r2SCAN gives Zn8TeSe7 (F-43m) a strain at the best simple match to GaAs(001) that keeps its symmetry of 1.0 %.
r2SCAN gives Zn8TeSe2S5 (P-42m) a strain at the best simple match to GaAs(001) that keeps its symmetry of 2.0 %.